CaBiO2I (Cmcm), (110) surface, 20.9 Å film
functional: PBEsol
EA: 2.35 eV

orthorhombic Mg2Cd3Se2Te3 (Imm2), (1 0 0) face, 4.5 Å film
functional: HISS
EA: 3.30 eV

rhombohedral ordered In0.25Al0.75Sb (R3m), (11-20) face, 4.4 Å film
functional: r2SCAN
EA: 3.65 eV

orthorhombic Cd3Zn2S2Te3 (Imm2), (1 0 0) face, 6.4 Å film
functional: r2SCAN
EA: 3.89 eV

Re2S3Se (P-1), sheet, 1 layer
functional: N12-SX
EA: 4.21 eV

orthorhombic Bi2O2S (Pnnm), (0 0 1) face, 7.6 Å film
functional: vdW-DF3-opt1
EA: 3.47 eV

monoclinic YClBr2 (C2/m), nanosheet, 5 layers
functional: rVV10
EA: 3.80 eV

monoclinic VSn2S2Se4 (Cm), nanosheet, 2 layers
functional: HSE06+D3(BJ)
remark: doubtful
EA: 5.88 eV

orthorhombic CdHg4Se3Te2 (Imm2), (1 0 0) face, 6.7 Å film
functional: HSEsol
EA: 4.37 eV

tetragonal La2FeAlO6 (I4/m), (1 0 0) face, 10.8 Å film
functional: r2SCAN
remark: not the ground state
EA: 4.02 eV

monoclinic LiCrGe2O6 (C2/c), (0 1 0) face, 8.5 Å film
functional: HSE06
EA: 3.46 eV

monoclinic Cs2K2OsO4 (C2/m), (0 1 0) face, 12.8 Å film
functional: HSE06
EA: 1.81 eV

trigonal GaAl3As3Sb (P3m1), (11-20) face, 10.2 Å film
functional: HISS
EA: 3.76 eV

TiS3, S_{Ti}^{0} center in a sheet, 32-atom cell
functional: HSE06
remark: doubtful
EA: 4.89 eV

Rb2MgCl2Br2 (I4/mmm), (100) surface, 5.0 Å film
functional: vdW-DF-cx
EA: 1.25 eV

trigonal InAl3N2P2 (P3m1), (11-20) face, 7.0 Å film
functional: r2SCAN
EA: 3.94 eV

tetragonal CuGa2AsTe2 (I-4m2), (1 0 0) face, 8.3 Å film
functional: PBEsol
EA: 4.07 eV

tetragonal MgLa2P2 (P4/mbm), (1 0 1) face, 10.6 Å film
functional: OFR2
EA: 3.01 eV

Cu2SnSSe2 (Cmc21), (110) surface, 5.9 Å film
functional: r²SCAN+D3(BJ)-ATM
EA: 4.58 eV

orthorhombic PtSnS (Pca21), (1 0 0) face, 12.2 Å film
functional: HSE06
EA: 4.49 eV

orthorhombic YCuS2 (Pnma), (1 0 0) face, 13.3 Å film
functional: SOGGA
EA: 3.62 eV

tetragonal K5AuI4 (I4/mmm), (0 0 1) face, 17.3 Å film
functional: r2SCAN
EA: 2.07 eV

orthorhombic RbAu2AsS4 (I222), (0 0 1) face, 8.6 Å film
functional: vdW-DF-C09
EA: 3.83 eV

tetragonal AgZnPO4 (I-4), (1 0 0) face, 12.8 Å film
functional: LDA
EA: 5.38 eV